Calculated properties

Task: estimate the TASK on r2SCAN geometries result for rutile GeO$_{2}$ (P42/mnm) with Nb at 2.08% of the Ge positions and a dopant density of 7.5 × 10²⁰ /cm³ (periodic dopants in charge state q = 0, undoped lattice parameters from r2SCAN, w/o SOC) (remark: not checked against measurements).
Answer: mean energy of the majority-spin Nb d level in the conduction band (above the valence band edge) 4.40 eV, bottom of the majority-spin Nb d level in the conduction band (above the valence band edge) 4.26 eV, top of the majority-spin Nb d level in the conduction band (above the valence band edge) 4.54 eV, filling of the majority-spin Nb d level in the conduction band 0.0 % and share on Nb of the majority-spin Nb d level in the conduction band 76 %